Simulation summary

crystal, symmetry, system, method, remark, result
rutile germanium dioxide, -, "Sc incorporated on the Ge sublattice, N↑ − N↓ equivalent to 1 μB at q = 0 and 0 μB at q = -1", HSE06, "from an extrapolated curve; such barriers missed their lab check, and real ones can be far lower", "Marcus barrier for electron capture in charge state 0 1.36 eV; Eb,p (classical, CC diagram, q = -1 before capture) 0.13 eV; Marcus barrier for valence-band hole capture by the -1 charge state 0.16 eV"
β-gallium oxide, #12, "F incorporated on the O sublattice neighboring a vacancy on the Ga sublattice, Ga site: 4-fold O coordination, mean distance 1.84 Å, O site: 3-fold Ga coordination, mean distance 1.91 Å, net moment 2 μB (q = 0) and 1 μB (q = -1)", HSE06, "the carrier changes its orbital on the way; such barriers missed their lab check, and real ones can be far lower", Marcus barrier for electron capture in charge state 0 0.60 eV